DFT results

KCoTiS3 [P21/m] / DFT-r2SCAN / electrons per atom (filled shells, K 3p): 6.0 / band centre from the valence band top (filled shells, K 3p): -14.45 eV / electrons per atom (filled shells, Co 3d): 7.6 / band centre from the valence band top (filled shells, Co 3d): -2.50 eV / electrons per atom (filled shells, Ti 3d): 2.7 / band centre from the valence band top (filled shells, Ti 3d): -3.11 eV
SrAc₂PtO₆ [P2₁/c, #14] / DFT-r2SCAN / electrons per atom (filled shells, O 2p): 4.8 / band centre from the valence band top (filled shells, O 2p): -2.65 eV
Sc₅Ir₄Cu [P4/mmm, #123] / DFT-r2SCAN / electrons per atom (filled shells, Sc 3d): 1.9 / band centre from the Fermi level (filled shells, Sc 3d): -2.71 eV / electrons per atom (filled shells, Ir 5d): 8.1 / band centre from the Fermi level (filled shells, Ir 5d): -2.98 eV / electrons per atom (filled shells, Cu 3d): 9.7 / band centre from the Fermi level (filled shells, Cu 3d): -3.22 eV
Y₂ZnIn [P4/mmm, #123] / DFT-r2SCAN / interband ε2 (3 eV): 15 / interband ε2 (5 eV): 4.9